Calculated properties

compound, symmetry, method, result, measured
ScInF6, R-3, r2SCAN+rVV10, crystallographic density D_x 4.07 g/cm³; energy relative to competing phases 5 meV per atom; cohesive energy per atom 5.05 eV/atom, -
NbFeGe, "P-62m, #189", r²SCAN, crystallographic density D_x 8.36 g/cm³; energy relative to competing phases 19 meV per atom; cohesive energy per atom 5.34 eV/atom; N(E_F) 0.52 per eV per atom, -
K2V3O8, "P4bm, #100", r2SCAN+U, crystallographic density D_x 2.87 g/cm³; energy relative to competing phases -16 meV per atom, -
Sb3Se4, "C2/m, #12", r2SCAN+rVV10, crystallographic density D_x 5.85 g/cm³; energy relative to competing phases 95 meV per atom; cohesive energy per atom 2.92 eV/atom; N(E_F) 0.19 per eV per atom, -
ZrFe3Ge2, "P6_3/mmc, #194", r²SCAN, crystallographic density D_x 7.66 g/cm³; energy relative to competing phases 38 meV per atom; cohesive energy per atom 4.88 eV/atom; N(E_F) 0.58 per eV per atom, -
Sc2GeCl2, "R-3m, #166", r2SCAN+D4, crystallographic density D_x 3.43 g/cm³; energy relative to competing phases -18 meV per atom; N(E_F) 0.12 per eV per atom, -
La3PtSi2, "Pnma, #62", r²SCAN, crystallographic density D_x 6.88 g/cm³; energy relative to competing phases 21 meV per atom; cohesive energy per atom 5.42 eV/atom; N(E_F) 0.46 per eV per atom, -
Te2O5, "P2_1, #4", r²SCAN, crystallographic density D_x 5.62 g/cm³; energy relative to competing phases -9 meV per atom; cohesive energy per atom 3.68 eV/atom, density = 5.69 g/cm³